DFT results

[DFT (r2SCAN)] HfZrO₄ in Pmn2₁, uniaxial strain ε = +1.5% along [100]: first-shell Hf bond distance (max.) = 2.608 Å, avg. transverse strain εT = -0.352 %
[DFT (PBEsol)] TiVCN in P4mm: V/N = 9.1 Å³/atom
[hybrid DFT (HSE06)] Lu2Y2GaN5 in R-3m: calculated Eg = 1.36 eV
[DFT (r2SCAN)] TaNi2Ga in Fm-3m: density of electronic states g(E) within roughly 0.2 eV on either side of the Fermi level = 0.513 states/eV per atom, average Fermi velocity = 3.910 10⁵ m/s
[PET-OMAD-S (machine-learned potential)] WAg in P4/nmm: V/N = 16.4 Å³/atom
[r2SCAN+rVV10] NiGa₂Al₆ in P-62m (remark: doubtful: it includes the strain energy of another functional's geometry): enthalpy of formation = -0.16 eV atom⁻¹
[MACE-MPA-0 (machine-learned potential)] HgBe₄S₂Te₃ in R3m (remark: doubtful: it relaxed to a cell whose proportions differ from the given one's by over 8%): V/N = 21.4 Å³/atom
[DFT (PBEsol)] RbGaH in R-3m: V/N = 23.2 Å³/atom